Calculated properties

| crystal | space group | system | theory | remark | formation energy [eV] |
|---|---|---|---|---|---|
| ordered Sn0.5Ge2.5C | No. 1 | neutral Sn vacancy (VSn), 32-atom cell, from the pure elements | optB88-vdW | doubtful: it includes the strain energy of another functional's geometry | 2.03 |